The band of the N-H stretch of hydrogen-bonded NH2 bonded to Ga (3 modes per cell) on GaN(0001), with NH2 on three in four of the top Ga atoms and NH3 on the rest (1.0 nm² cell) was studied in rev-vdW-DF2 (remark: the slab has an unscreened polarization field), where its mean harmonic wavenumber weighted by IR intensity equals 3207 cm⁻¹.